Computed values

4H-SiC [P6$_3$mc, No. 186], Li$_\text{i}$ defect, 4H polytype, charge +1, no free-carrier scattering, 1e20 defects/cm³ | PBEsol (partly with r²SCAN force constants) + T-matrix and Boltzmann transport (remark: the same calculation in r2SCAN missed its lab check on dopants that give free carriers; the defect's scattering is probably a little low) | mean phonon-defect scattering rate from the force-constant change alone (2 THz) 0.042 ns⁻¹ | mean phonon-defect scattering rate from the force-constant change alone (3 THz) 0.21 ns⁻¹ | mean phonon-defect scattering rate from the force-constant change alone (4 THz) 0.65 ns⁻¹ | mean phonon-defect scattering rate from the force-constant change alone (6 THz) 3.6 ns⁻¹ | mean phonon-defect scattering rate from the force-constant change alone (8 THz) 23 ns⁻¹ | mean phonon-defect scattering rate from the force-constant change alone (12 THz) 53 ns⁻¹
zinc-blende InP [F-43m], Zr on In's site, charge +1, no free-carrier scattering, 1e20 defects/cm³ | PBEsol (partly with r²SCAN force constants) + T-matrix and Boltzmann transport (remark: the same calculation in r2SCAN missed its lab check on dopants that give free carriers; the defect's scattering is probably a little low) | mean phonon-defect scattering rate from the force-constant change alone (0.5 THz) 0.11 ns⁻¹ | mean phonon-defect scattering rate from the force-constant change alone (1 THz) 3.3 ns⁻¹ | mean phonon-defect scattering rate from the force-constant change alone (1.5 THz) 35 ns⁻¹ | mean phonon-defect scattering rate from the force-constant change alone (2 THz) 46 ns⁻¹ | mean phonon-defect scattering rate from the force-constant change alone (3 THz) 2.1 ns⁻¹
ZB GaAs, Re$_\text{Ga}$ defect, neutral, 1e20 defects/cm³ | r²SCAN + T-matrix and Boltzmann transport (remark: this method missed its lab check) | mean phonon-defect scattering rate from the force-constant change alone (0.5 THz) 0.0036 ns⁻¹ | mean phonon-defect scattering rate from the force-constant change alone (1 THz) 0.062 ns⁻¹ | mean phonon-defect scattering rate from the force-constant change alone (1.5 THz) 0.76 ns⁻¹ | mean phonon-defect scattering rate from the force-constant change alone (2 THz) 7.3 ns⁻¹ | mean phonon-defect scattering rate from the force-constant change alone (3 THz) 18 ns⁻¹ | mean phonon-defect scattering rate from the force-constant change alone (4 THz) 2.9 ns⁻¹
wurtzite AlN, B$_\text{N}$ defect, charge -2, no free-carrier scattering, 1e20 defects/cm³ | r²SCAN + T-matrix and Boltzmann transport (remark: this method missed its lab check on dopants that give free carriers; the defect's scattering is probably a little low; the change in the bonds probably reaches beyond the atoms calculated) | mean phonon-defect scattering rate from the force-constant change alone (2 THz) 0.85 ns⁻¹ | mean phonon-defect scattering rate from the force-constant change alone (3 THz) 130 ns⁻¹ | mean phonon-defect scattering rate from the force-constant change alone (4 THz) 13 ns⁻¹ | mean phonon-defect scattering rate from the force-constant change alone (6 THz) 56 ns⁻¹ | mean phonon-defect scattering rate from the force-constant change alone (8 THz) 90 ns⁻¹ | mean phonon-defect scattering rate from the force-constant change alone (12 THz) 86 ns⁻¹
wurtzite GaN, Si$_\text{Ga}$ defect, charge +1, no free-carrier scattering, 1e20 defects/cm³ | r²SCAN + T-matrix and Boltzmann transport (remark: this method missed its lab check on dopants that give free carriers; the defect's scattering is probably a little low) | mean phonon-defect scattering rate from the force-constant change alone (1 THz) 0.011 ns⁻¹ | mean phonon-defect scattering rate from the force-constant change alone (1.5 THz) 0.053 ns⁻¹ | mean phonon-defect scattering rate from the force-constant change alone (2 THz) 0.17 ns⁻¹ | mean phonon-defect scattering rate from the force-constant change alone (3 THz) 1.0 ns⁻¹ | mean phonon-defect scattering rate from the force-constant change alone (4 THz) 4.9 ns⁻¹ | mean phonon-defect scattering rate from the force-constant change alone (6 THz) 28 ns⁻¹
wurtzite BeO [P6$_3$mc, No. 186], F$_\text{O}$ defect, charge +1, no free-carrier scattering, 1e20 defects/cm³ | r²SCAN + T-matrix and Boltzmann transport (remark: this method missed its lab check on dopants that give free carriers; the defect's scattering is probably a little low) | mean phonon-defect scattering rate from the force-constant change alone (3 THz) 0.20 ns⁻¹ | mean phonon-defect scattering rate from the force-constant change alone (4 THz) 0.70 ns⁻¹ | mean phonon-defect scattering rate from the force-constant change alone (6 THz) 7.5 ns⁻¹ | mean phonon-defect scattering rate from the force-constant change alone (8 THz) 47 ns⁻¹ | mean phonon-defect scattering rate from the force-constant change alone (12 THz) 53 ns⁻¹ | mean phonon-defect scattering rate from the force-constant change alone (16 THz) 43 ns⁻¹
monoclinic Ga$_2$O$_3$, Sc$_\text{Ga}$ defect, octahedral Ga site, neutral, 1e20 defects/cm³ | HSE06 (partly with r²SCAN force constants) + T-matrix and Boltzmann transport (remark: the same calculation in r2SCAN missed its lab check; the longest shear waves are probably too slow) | mean phonon-defect scattering rate from the force-constant change alone (1 THz) 0.045 ns⁻¹
α-Ge, Au$_\text{i}$ defect, charge +1, no free-carrier scattering, 1e20 defects/cm³ | r²SCAN + T-matrix and Boltzmann transport (remark: this method missed its lab check on dopants that give free carriers; rough, as an atom is too loosely held to be harmonic) | mean phonon-defect scattering rate from the force-constant change alone (0.5 THz) 0.054 ns⁻¹ | mean phonon-defect scattering rate from the force-constant change alone (1 THz) 1.1 ns⁻¹ | mean phonon-defect scattering rate from the force-constant change alone (1.5 THz) 21 ns⁻¹ | mean phonon-defect scattering rate from the force-constant change alone (2 THz) 88 ns⁻¹ | mean phonon-defect scattering rate from the force-constant change alone (3 THz) 87 ns⁻¹ | mean phonon-defect scattering rate from the force-constant change alone (4 THz) 95 ns⁻¹
zinc-blende AlAs [F-43m], interstitial O, neutral, 1e20 defects/cm³ | PBEsol (partly with r²SCAN force constants) + T-matrix and Boltzmann transport (remark: the same calculation in r2SCAN missed its lab check; from a small supercell, whose images affect the defect strongly; rough, as an atom is too loosely held to be harmonic) | mean phonon-defect scattering rate from the force-constant change alone (0.5 THz) 0.50 ns⁻¹ | mean phonon-defect scattering rate from the force-constant change alone (1 THz) 0.66 ns⁻¹ | mean phonon-defect scattering rate from the force-constant change alone (1.5 THz) 3.5 ns⁻¹ | mean phonon-defect scattering rate from the force-constant change alone (2 THz) 36 ns⁻¹ | mean phonon-defect scattering rate from the force-constant change alone (3 THz) 40 ns⁻¹ | mean phonon-defect scattering rate from the force-constant change alone (4 THz) 42 ns⁻¹
zinc-blende GaP [F-43m], interstitial O, charge -2, no free-carrier scattering, 1e20 defects/cm³ | r²SCAN + T-matrix and Boltzmann transport (remark: this method missed its lab check on dopants that give free carriers; the defect's scattering is probably a little low) | mean phonon-defect scattering rate from the force-constant change alone (0.5 THz) 0.023 ns⁻¹ | mean phonon-defect scattering rate from the force-constant change alone (1 THz) 0.40 ns⁻¹ | mean phonon-defect scattering rate from the force-constant change alone (1.5 THz) 2.5 ns⁻¹ | mean phonon-defect scattering rate from the force-constant change alone (2 THz) 14 ns⁻¹ | mean phonon-defect scattering rate from the force-constant change alone (3 THz) 89 ns⁻¹
diamond (C), Sc$_\text{C}$ defect, charge -1, no free-carrier scattering, 1e20 defects/cm³ | r²SCAN + T-matrix and Boltzmann transport (remark: this method missed its lab check on dopants that give free carriers) | mean phonon-defect scattering rate from the force-constant change alone (4 THz) 5.2 ns⁻¹ | mean phonon-defect scattering rate from the force-constant change alone (6 THz) 97 ns⁻¹ | mean phonon-defect scattering rate from the force-constant change alone (8 THz) 730 ns⁻¹ | mean phonon-defect scattering rate from the force-constant change alone (12 THz) 100 ns⁻¹ | mean phonon-defect scattering rate from the force-constant change alone (16 THz) 190 ns⁻¹ | mean phonon-defect scattering rate from the force-constant change alone (24 THz) 130 ns⁻¹
bixbyite In2O3 [Ia-3], Zn on In's site, C2-symmetric In site, charge -1, no free-carrier scattering, 1e20 defects/cm³ | PBEsol (partly with r²SCAN force constants) + T-matrix and Boltzmann transport (remark: the same calculation in r2SCAN missed its lab check on dopants that give free carriers; the defect's scattering is probably a little low) | mean phonon-defect scattering rate from the force-constant change alone (0.5 THz) 0.015 ns⁻¹ | mean phonon-defect scattering rate from the force-constant change alone (1 THz) 0.23 ns⁻¹ | mean phonon-defect scattering rate from the force-constant change alone (1.5 THz) 1.2 ns⁻¹ | mean phonon-defect scattering rate from the force-constant change alone (2 THz) 4.8 ns⁻¹ | mean phonon-defect scattering rate from the force-constant change alone (3 THz) 40 ns⁻¹ | mean phonon-defect scattering rate from the force-constant change alone (4 THz) 52 ns⁻¹
ZnInGaO4 [R3m], B on Zn's site, ordered model, charge +1, no free-carrier scattering, 1e20 defects/cm³ | PBEsol (partly with r²SCAN force constants) + T-matrix and Boltzmann transport (remark: the same calculation in r2SCAN missed its lab check on dopants that give free carriers; the defect's scattering is probably a little low; the real, disordered material conducts heat much less well) | mean phonon-defect scattering rate from the force-constant change alone (0.5 THz) 0.027 ns⁻¹ | mean phonon-defect scattering rate from the force-constant change alone (1 THz) 0.52 ns⁻¹ | mean phonon-defect scattering rate from the force-constant change alone (1.5 THz) 4.1 ns⁻¹ | mean phonon-defect scattering rate from the force-constant change alone (2 THz) 46 ns⁻¹ | mean phonon-defect scattering rate from the force-constant change alone (3 THz) 65 ns⁻¹ | mean phonon-defect scattering rate from the force-constant change alone (4 THz) 93 ns⁻¹
cubic BAs [F-43m], Se on As's site, charge +1, no free-carrier scattering, 1e20 defects/cm³ | r²SCAN + T-matrix and Boltzmann transport (remark: this method missed its lab check on dopants that give free carriers) | mean phonon-defect scattering rate from the force-constant change alone (1.5 THz) 0.0077 ns⁻¹ | mean phonon-defect scattering rate from the force-constant change alone (2 THz) 0.024 ns⁻¹ | mean phonon-defect scattering rate from the force-constant change alone (3 THz) 0.12 ns⁻¹ | mean phonon-defect scattering rate from the force-constant change alone (4 THz) 0.52 ns⁻¹ | mean phonon-defect scattering rate from the force-constant change alone (6 THz) 2.2 ns⁻¹ | mean phonon-defect scattering rate from the force-constant change alone (8 THz) 7.8 ns⁻¹
MgO [Fm$\bar{3}$m, No. 225], Pt$_\text{Mg}$ defect, charge +2, no free-carrier scattering, 1e20 defects/cm³ | r²SCAN + T-matrix and Boltzmann transport (remark: this method missed its lab check on dopants that give free carriers; the defect's scattering is probably a little low) | mean phonon-defect scattering rate from the force-constant change alone (2 THz) 0.031 ns⁻¹ | mean phonon-defect scattering rate from the force-constant change alone (3 THz) 0.18 ns⁻¹ | mean phonon-defect scattering rate from the force-constant change alone (4 THz) 0.65 ns⁻¹ | mean phonon-defect scattering rate from the force-constant change alone (6 THz) 6.1 ns⁻¹ | mean phonon-defect scattering rate from the force-constant change alone (8 THz) 42 ns⁻¹ | mean phonon-defect scattering rate from the force-constant change alone (12 THz) 160 ns⁻¹
B3 AlP, Sb$_\text{Al}$ defect, neutral, 1e20 defects/cm³ | HSE06 (partly with r²SCAN force constants) + T-matrix and Boltzmann transport (remark: the same calculation in r2SCAN missed its lab check; from a small supercell, whose images affect the defect strongly; rough, as an atom is too loosely held to be harmonic; the force constants are rough) | mean phonon-defect scattering rate from the force-constant change alone (1 THz) 12 ns⁻¹ | mean phonon-defect scattering rate from the force-constant change alone (1.5 THz) 490 ns⁻¹ | mean phonon-defect scattering rate from the force-constant change alone (2 THz) 300 ns⁻¹ | mean phonon-defect scattering rate from the force-constant change alone (3 THz) 100 ns⁻¹ | mean phonon-defect scattering rate from the force-constant change alone (4 THz) 100 ns⁻¹ | mean phonon-defect scattering rate from the force-constant change alone (6 THz) 63 ns⁻¹
corundum (Al$_2$O$_3$), K$_\text{Al}$ defect, charge -2, K relaxed off the site, no free-carrier scattering, 1e20 defects/cm³ | HSE06 (partly with r²SCAN force constants) + T-matrix and Boltzmann transport (remark: the same calculation in r2SCAN missed its lab check on dopants that give free carriers; the defect's scattering is probably a little low) | mean phonon-defect scattering rate from the force-constant change alone (2 THz) 1.1 ns⁻¹ | mean phonon-defect scattering rate from the force-constant change alone (3 THz) 5.7 ns⁻¹ | mean phonon-defect scattering rate from the force-constant change alone (4 THz) 23 ns⁻¹ | mean phonon-defect scattering rate from the force-constant change alone (6 THz) 170 ns⁻¹ | mean phonon-defect scattering rate from the force-constant change alone (8 THz) 180 ns⁻¹ | mean phonon-defect scattering rate from the force-constant change alone (12 THz) 230 ns⁻¹
c-Si, S$_\text{Si}$ defect, charge +2, no free-carrier scattering, 1e20 defects/cm³ | PBEsol (partly with r²SCAN force constants) + T-matrix and Boltzmann transport (remark: the same calculation in r2SCAN missed its lab check on dopants that give free carriers; from a small supercell, whose images affect the defect strongly) | mean phonon-defect scattering rate from the force-constant change alone (1 THz) 0.033 ns⁻¹ | mean phonon-defect scattering rate from the force-constant change alone (1.5 THz) 0.18 ns⁻¹ | mean phonon-defect scattering rate from the force-constant change alone (2 THz) 0.63 ns⁻¹ | mean phonon-defect scattering rate from the force-constant change alone (3 THz) 9.2 ns⁻¹ | mean phonon-defect scattering rate from the force-constant change alone (4 THz) 50 ns⁻¹ | mean phonon-defect scattering rate from the force-constant change alone (6 THz) 25 ns⁻¹
β-Si$_3$N$_4$, Mg$_\text{Si}$ defect, charge -2, no free-carrier scattering, 1e20 defects/cm³ | r²SCAN + T-matrix and Boltzmann transport (remark: this method missed its lab check on dopants that give free carriers; the defect's scattering is probably a little low; this method makes the pure crystal's conductivity far too high) | mean phonon-defect scattering rate from the force-constant change alone (2 THz) 0.68 ns⁻¹ | mean phonon-defect scattering rate from the force-constant change alone (3 THz) 9.4 ns⁻¹ | mean phonon-defect scattering rate from the force-constant change alone (4 THz) 16 ns⁻¹ | mean phonon-defect scattering rate from the force-constant change alone (6 THz) 160 ns⁻¹ | mean phonon-defect scattering rate from the force-constant change alone (8 THz) 170 ns⁻¹ | mean phonon-defect scattering rate from the force-constant change alone (12 THz) 120 ns⁻¹
zinc blende BP, C$_\text{P}$ defect, charge -1, no free-carrier scattering, 1e20 defects/cm³ | PBEsol (partly with r²SCAN force constants) + T-matrix and Boltzmann transport (remark: the same calculation in r2SCAN missed its lab check on dopants that give free carriers; from a small supercell, whose images affect the defect strongly) | mean phonon-defect scattering rate from the force-constant change alone (1.5 THz) 0.0010 ns⁻¹ | mean phonon-defect scattering rate from the force-constant change alone (2 THz) 0.0044 ns⁻¹ | mean phonon-defect scattering rate from the force-constant change alone (3 THz) 0.040 ns⁻¹ | mean phonon-defect scattering rate from the force-constant change alone (4 THz) 0.20 ns⁻¹ | mean phonon-defect scattering rate from the force-constant change alone (6 THz) 2.1 ns⁻¹ | mean phonon-defect scattering rate from the force-constant change alone (8 THz) 9.5 ns⁻¹
cubic BN, Si$_\text{N}$ defect, charge -1, no free-carrier scattering, 1e20 defects/cm³ | PBEsol (partly with r²SCAN force constants) + T-matrix and Boltzmann transport (remark: the same calculation in r2SCAN missed its lab check on dopants that give free carriers; the defect's scattering is probably a little low) | mean phonon-defect scattering rate from the force-constant change alone (3 THz) 0.051 ns⁻¹ | mean phonon-defect scattering rate from the force-constant change alone (4 THz) 0.17 ns⁻¹ | mean phonon-defect scattering rate from the force-constant change alone (6 THz) 0.94 ns⁻¹ | mean phonon-defect scattering rate from the force-constant change alone (8 THz) 3.5 ns⁻¹ | mean phonon-defect scattering rate from the force-constant change alone (12 THz) 31 ns⁻¹ | mean phonon-defect scattering rate from the force-constant change alone (16 THz) 120 ns⁻¹
B4 ZnO, Li$_\text{Zn}$ defect, charge -1, no free-carrier scattering, 1e20 defects/cm³ | HSE06 (partly with r²SCAN force constants) + T-matrix and Boltzmann transport (remark: the same calculation in r2SCAN missed its lab check on dopants that give free carriers; the defect's scattering is probably a little low) | mean phonon-defect scattering rate from the force-constant change alone (1.5 THz) 0.45 ns⁻¹ | mean phonon-defect scattering rate from the force-constant change alone (2 THz) 1.5 ns⁻¹ | mean phonon-defect scattering rate from the force-constant change alone (3 THz) 17 ns⁻¹ | mean phonon-defect scattering rate from the force-constant change alone (4 THz) 25 ns⁻¹